Calculations on a Pt(100) [Fm-3m]/CaSnO3(010) [Pnma] Schottky contact with r2SCAN+rVV10 with HSE06 band edges (remark: this method failed a lab check: a barrier's change between two metals on one substrate) yield a barrier height Φ_Bn of 1.76 eV and a barrier height Φ_Bp of 2.45 eV. Calculations on a TiN/ZnS(001) Schottky contact with r2SCAN with HSE06 band edges (remark: this method failed a lab check: a barrier's change between two contacts on one III–V crystal; this method failed a lab check: a barrier's change between two nitrides or other such compounds on Si or Ge) yield a barrier height Φ_Bn of 1.32 eV and a barrier height Φ_Bp of 2.04 eV.